{"formula": "La2Pt4In3Si", "sg": "P-4m2", "xc": "r2SCAN", "interband ε_2 at 3 eV": 8.1, "interband ε_2 at 5 eV": 7.2}
{"formula": "Sc2PdGe2", "sg": "P4/mbm", "xc": "r2SCAN", "interband ε_2 at 3 eV": 11, "interband ε_2 at 5 eV": 9.8}
{"formula": "Zr3O", "sg": "P6322", "xc": "r2SCAN", "interband ε_2 at 3 eV": 14, "interband ε_2 at 5 eV": 8.0}
{"formula": "intermetallic SrPdSn₂", "sg": "R3̄m", "xc": "r2SCAN", "interband ε_2 at 0.5 eV": 11, "interband ε_2 at 0.75 eV": 8.6, "interband ε_2 at 1 eV": 8.5, "interband ε_2 at 1.25 eV": 17, "interband ε_2 at 1.5 eV": 18, "interband ε_2 at 2 eV": 14}